Simulation summary

When adsorbed H₂O₂ on Mo(110) with preadsorbed Cl at 8.9 atoms/nm² (1.12 nm² cell) is calculated with rev-vdW-DF2 (remark: an adsorbed state may be short-lived; only a state on top of the layer, and a chemisorbed one may have been missed), the O–H bond distance in the adsorbate is 0.98 Å and the d_O–O of the adsorbed species is 1.47 Å. We ran rev-vdW-DF2 on MoO(OH)Br₂ on a tetragonal MoSi₂(110) surface terminated by both Mo and Si atoms and found that its O–H bond distance in the adsorbate is 0.97 Å.